Simulation summary

[r2SCAN ΔSCF on r2SCAN+rVV10 geometries] am-HfO2 with a surface OH concentration of 6.7 per nm², surface Hf atom (bonded to 7 O, and to F of the adsorbate; 3.7 Å below the adsorbate-free surface's top heavy atom) beside intact adsorbed ClF3, surface coverage 0.84 nm⁻² (remark: its lab check passed, but had no case like this; one small patch, and a learned potential made the glass; its calibration, in a metal, may not carry over; at best metastable, as a reacted form is lower; less sure for a transition metal in a compound): core-level Hf 4f7/2 binding energy (from the vacuum level of the adsorbate-free surface, calibrated to one measured line) = 21.10 eV